Q: What does revPBE give for InAl3PAs3 in Pm (remark: doubtful: it includes the strain energy of another functional's geometry)?
A: The excess enthalpy over a mechanical mixture of Pm In4PAs3 and Pm Al4PAs3 is 20.68 meV atom⁻¹.